Computed values

Task: estimate the DD-r²SCAN result for N on Si's site next to interstitial H in diamond cubic Si in Fd-3m (in its lowest form at each charge).
Answer: relaxation volume (charge 0) -13.7 Å³, slope of the formation energy with tensile biaxial strain in the (001) plane (charge 0) 107 meV/%, slope of the formation energy with tensile strain under uniaxial stress along [110] (charge 0, minimum over orientations) -36 meV/% and slope of the formation energy with tensile strain under uniaxial stress along [110] (charge 0, maximum over orientations) 136 meV/%

Q: What does rev-vdW-DF2 give for CH3CH adsorbed on Mo(111) (remark: this method missed its lab check)?
A: The formation energy (against CH4(g) and H2(g)) is 1.15 eV.

Q: What does r²SCAN on r²SCAN+rVV10 geometries give for a surface Co atom (bonded to 9 Co, and to 2 C of the adsorbate; 0.1 Å above the adsorbate-free surface's top heavy atom; one of 2 alike) beside reacted PhSH (split into C6H5S (on Co) and H (on Co)) on adsorbate-free Co(0001) (surface coverage 1.19 nm⁻²) (remark: other products may be lower)?
A: The Bader charge of Co (ground state) is 0.13 e, the Bader charge of Co (with the core hole, counting its charge) is 0.02 e, the local spin moment of Co (ground state) is 1.64 μB and the local spin moment of Co (with the core hole) is 0.35 μB.

Q: What does ωB97X-D3(BJ) give for gaseous B(CH2SiMe3)Cl2⁺ (doublet, cation of: dichloro(trimethylsilylmethyl)borane)?
A: The lowest Hirshfeld spin population on one Cl atom is 0.00 and the highest Hirshfeld spin population on one Cl atom is 0.01.

Task: estimate the r²SCAN+rVV10 result for an adsorbed Cu5 cluster on an α-cristobalite SiO2(101) slab with areal densities of 2.4 nm⁻² for OSi(CH3)3 and 2.4 nm⁻² for OH (most favorable adsorption geometry found, cluster unreacted with the surface) (remark: this method missed its lab check; may include a change of the surface itself; an atom lies within the surface).
Answer: energy per atom relative to the bulk metal 1.88 eV, binding energy per atom against free atoms (positive if bound) 2.26 eV and energy to split into adsorbed clusters of 3 and 2 atoms 1.48 eV

Task: estimate the rev-vdW-DF2//r²SCAN+rVV10 result for GaN(0001) with NH2 on three of every four top Ga atoms and NH3 on the fourth, with adsorbed HfCl4 (non-dissociative adsorption, θ = 0.95 nm⁻²) (remark: not checked against measurements; the slab has an unscreened polarization field).
Answer: adsorption energy (negative if bound) -1.30 eV

Q: What does DD-RSH-CAM give for interstitial Pt in β-Si3N4 in P63/m (remark: a lower state may be missing; a further charge may be stable; this method missed its lab check)?
A: The highest stable charge is 2 e and the lowest stable charge is -2 e.

Task: estimate the HSE result for a missing Si atom adjacent to O on the N site (V_Si–O_N) in orthorhombic disilicon dinitride oxide in Cmc2_1, No. 36 (charge -2, spin 1/2, about C1 symmetry, nucleus: N with 2 Si at 1.63 to 1.64 Å, 2.93 Å from the atom with the most spin).
Answer: principal ¹⁴N hyperfine value (smallest in size) 16.5 MHz, principal ¹⁴N hyperfine value (middle in size) 16.6 MHz, principal ¹⁴N hyperfine value (largest in size) 25.0 MHz and core-polarization part of the isotropic ¹⁴N hyperfine coupling -2.43 MHz